metathesis reaction YCl3 + SiH2Cl2 → YHCl2 + SiHCl3 in the gas phase
functional: PBE0-D3(BJ)//ωB97X-D3(BJ)
remark: not checked against measurements
transition-state enthalpy at 298 K (relative to the separated reactants, singlet path, step 1 of 2): 29.6 kJ/mol

bare Ag(111), ordered monolayer of the phosphonic acid C6H7O3P (R-PO(OH)2 → RPO3H* + ½ H2, R = phenyl), 4.63 molecules per nm², 2 per cell
functional: rev-vdW-DF2
remark: this kind of calculation missed its lab check; such tilts were far too large
mean tilt of the tails from the surface normal: 11 degrees

SiF* dissociation to F* and Si* on the Pt(111) surface
functional: harmonic transition-state theory on RPBE//rev-vdW-DF2
remark: the saddle has no imaginary mode on a rigid slab
log10 of the forward rate constant in s⁻¹ (200 °C): -13.7
log10 of the forward rate constant in s⁻¹ (300 °C): -9.0
log10 of the forward rate constant in s⁻¹ (400 °C): -5.7
log10 of the backward rate constant in s⁻¹ (300 °C, per site at unit coverages): 12.8

theta-Al2O3 (C2/m), vacancy of O next to interstitial H, charge 0, spin 1/2, on the O site with 3 Al at a mean 1.79 Å, about Cs symmetry, nucleus: O with 4 Al at 1.80 to 2.01 Å, 3.43 Å from the atom with the most spin, mean of 2 alike
functional: r²SCAN on HSE06 geometries
remark: this charge is never the stable one
quadrupole coupling eQVzz/h of ¹⁷O: -1.09 MHz
net spin on the atom (in its Voronoi cell): 0.013 electrons

bixbyite In2O3 (Ia-3), Cd_{In} defect, charge 0, spin 1/2, on the In site with 6 O at a mean 2.19 Å, about C2 symmetry, nucleus: O with 3 In at 2.15 to 2.20 Å and 1 Cd at 2.25 Å, 2.82 Å from the atom with the most spin, mean of 2 alike
functional: r²SCAN on HSE06 geometries
quadrupole coupling eQVzz/h of ¹⁷O: -0.76 MHz
net spin on the atom (in its Voronoi cell): 0.156 electrons

elementary step CH3N(CH2)CH2* → CH2NCH2* + CH3* over Al/Cu-terminated η2-CuAl(001) with lattice axes ordered b < c < a
functional: r²SCAN+rVV10//rev-vdW-DF2
remark: not checked against measurements
reaction energy (each species adsorbed separately): -0.19 eV

diamond (C), Be_{C} defect, defect conc. 1E20/cm3, q = +1, 3 unpaired e⁻, excl. free-carrier scattering
functional: PBEsol (partly with r²SCAN force constants) + T-matrix and Boltzmann transport
remark: the same calculation in r2SCAN missed its lab check on dopants that give free carriers; leaves out scattering by the defect's spin or reorientation; from a small supercell, whose images affect the defect strongly
reduction of the lattice thermal conductivity at 300 K: 62 %
added thermal resistivity at 300 K: 0.70 m K/kW

initially clean Au(100) after adsorption of 23.8 F atoms per nm², reaction 1/2 F2(g) → F(surface), periodic surface cell, 1.34 nm² in area
functional: RPBE//r²SCAN+rVV10
remark: r2SCAN+rVV10 missed its lab check; a rebuilt layer, which a real surface needn't reach
mean reaction energy (from zero up to this coverage): -1.35 eV
mean reaction energy (from 17.8 per nm² up to this coverage): -1.34 eV

O2 on the bare ruthenium (10-10) surface, molecularly adsorbed at 1.09 per nm²
functional: r²SCAN+rVV10
remark: at best metastable, as a reacted form is lower in r2SCAN+rVV10
shortest bond from adsorbate O to surface Ru: 2.13 Å
largest change in O-O bond length on adsorption: 0.223 Å

product-side complex on the gas-phase ligand-exchange pathway from MoO2Cl2 + In(CH3)3 to MoO2(CH3)Cl + In(CH3)2Cl, spin multiplicity 1
functional: ωB97X-D3(BJ)
entropy at 298 K and 1 bar relative to the separated reactants: -180.8 J/(mol K)
O-In distance (additional bond between the two reactants): 2.28 Å
O-In Mayer bond order (additional bond between the two reactants): 0.25
total Hirshfeld charge on the first reactant's atoms: -0.22 e

HfO2 (Pca21), Y on Hf's site next to Y on Hf's site, charge -1, spin 1/2, about C1 symmetry, nucleus: Hf with 7 O at 2.03 to 2.28 Å, 4.51 Å from the atom with the most spin
functional: r²SCAN on HSE06 geometries
remark: this charge is never the stable one; the electron may be partly the host's own
net spin on the atom (in its Voronoi cell): 0.000 electrons

P at the coincidence interface of Rh(111) with two sheets of graphene, one solute atom per 0.81 nm², matched at 13:16 surface cells, rotated by 13.9°, graphene strained by -1.6% and -1.6%
functional: rev-vdW-DF2
remark: not checked against measurements; an idealized interface, with no sites tried inside the graphene
segregation energy from a substitutional site in bulk Rh (negative if bound) (most stable site): -1.21 eV

intermediate of the gas-phase ligand exchange MoCp2Cl2 + Al(CH3)3 → Mo(CH3)Cp2Cl + Al(CH3)2Cl, singlet, whose only reacting bonds are the old Al-C and the new Al-Cl, off the path
functional: ωB97X-D3(BJ)
remark: spin-contaminated
Al-Cl distance (bond that the reaction forms): 2.30 Å
Al-Cl Mayer bond order (bond that the reaction forms): 0.68

(010) YF3 surface, reaction Y* + 3 F* + 3 HI(g) → Y vacancy + YI3(g) + 3 HF(g) at a top Y atom (originally bonded to 8 F), periodic surface cell, 1.66 nm² in area
functional: HSE06-D3(BJ)//r²SCAN+rVV10
remark: r2SCAN+rVV10 missed its lab check on which materials etch
overall reaction energy per atom removed: 5.94 eV

an adatom of Br on free-standing monolayer 2H-MoSe2
functional: HSE06
remark: not checked against measurements
formation energy when neutral (from solid Br): 0.63 eV

interstitial H in amorphous In-Mg oxide (In:Mg = 5:1), 145-atom sample no. 2, Fermi level at the conduction band minimum, against ½H2
functional: HSE06 (relaxed in HSE06)
remark: a learned potential made the glass; not checked against measurements
formation energy at the most stable site (charge +1): -1.51 eV
formation energy at the most stable site (charge -1, counting only the hydride at -1): 0.90 eV

wurtzite-phase CdSe (P6_3mc) with an In concentration of 4.9×10²⁰ cm⁻³ (2.78% of the Cd sites), regular array of uncharged dopant atoms, r2SCAN+rVV10-optimized cell of the undoped host, spin-orbit effects omitted
functional: TASK on r²SCAN geometries
remark: the same calculation in HSE06 missed its lab check
calculated change in the band gap (undoped host with as many electrons in jellium): -0.040 eV
rise of the absorption edge (undoped host with as many electrons in jellium): 1.070 eV
optical effective mass (undoped host with as many electrons in jellium): 0.339 m_e
unscreened plasma energy (undoped host with as many electrons in jellium): 1.41 eV

amorphous In-Ga oxide (In:Ga = 1:5), Ga atom (with a share of the trapped electrons; neighbours O at 1.84, 1.88 and 1.91 Å; nearest metal In at 2.62 Å; 2.62 Å from the defect) at an O vacancy holding one H (charge -1; as H on metal; the missing O was bonded to 3 Ga; nearest metals Ga at 1.8 Å, Ga at 1.8 Å, Ga at 2.6 Å, Ga at 3.4 Å and Ga at 3.5 Å)
functional: r2SCAN
remark: such values missed their lab check; a learned potential made the glass; metals trap two of the electrons, and in HSE06 such forms are almost never as stable as charge +1; includes a lasting rearrangement of the glass; the sign means little, as η is near 1
quadrupole coupling C_Q of ⁷¹Ga: 15.0 MHz
field-gradient asymmetry η: 0.94

ordered Hf0.5Zr0.5O2 (Pc), Ga_{Hf}–W_{Hf} complex, polar orthorhombic phase, Hf and Zr in alternate (001) planes, charge -1, spin 1, about C1 symmetry, nucleus: O with 1 Ga at 2.07 Å, 1 W at 2.17 Å and 2 Zr at 2.17 to 2.31 Å, 2.17 Å from the atom with the most spin
functional: r²SCAN on HSE06 geometries
quadrupole coupling eQVzz/h of ¹⁷O: -1.92 MHz
net spin on the atom (in its Voronoi cell): 0.045 electrons

O vacancy with one H inside, in amorphous InGaSnZnO of composition In:Ga:Sn:Zn = 2:1:1:2, averaged across sites
functional: HISS
remark: a learned potential made the glass; not checked against measurements
lowest single-hop barrier (charge +1, H moves among the metals): 1.62 eV

bare NiAl(110) surface, ordered monolayer of the carboxylic acid C12H22O2 (R-COOH → RCOO* + ½ H2, R = undec-10-enyl)
functional: BEEF-vdW on rev-vdW-DF2 geometries
remark: not checked against measurements; a small difference, which magnifies errors
reaction energy per added molecule (on going from 3.46 to 4.33 per nm², negative if favourable): -2.4 eV

amorphous Ta2O5 with an areal OH density of 4.7 groups/nm², reaction O-H* + AlCl3 → O-AlCl2* + HCl (first ligand exchange), slab model with a 1.27 nm² lateral cell
functional: ωB97M-V//r²SCAN+rVV10
remark: r2SCAN+rVV10 missed its lab check on barriers; a higher saddle may lie on the way; one patch of a glass that a learned potential made
transition-state energy (relative to the separated reactants): -1.73 eV
reverse barrier (from an intermediate): 0.46 eV

amorphous InGaZnO_x (In/Ga/Zn molar ratio 1/3/2), Ga atom (bonded to 4 O at 1.83 to 1.86 Å), undefected host, quenched structure no. 8
functional: HSE06 on r²SCAN geometries
remark: such values missed their lab check; a learned potential made the glass
quadrupole coupling C_Q of ⁷¹Ga: 11.1 MHz

amorphous In-Ga oxide (In:Ga = 2:1), O atom (neighbours Ga at 1.98 Å (which has 5 O), In at 2.14 Å (5 O), In at 2.18 Å (6 O), In at 2.27 Å (6 O)), defect-free, quenched sample 8, 1 eV broadening, energy scale calibrated to ZnO's measured peak
functional: r²SCAN with half a core hole
remark: not checked against measurements; a learned potential made the glass
peak cross-section of the O K-edge absorption (1st of 4 peaks): 1.11 Mb
peak cross-section of the O K-edge absorption (2nd of 4 peaks): 0.93 Mb
peak cross-section of the O K-edge absorption (3rd of 4 peaks): 0.83 Mb
peak cross-section of the O K-edge absorption (4th of 4 peaks): 0.44 Mb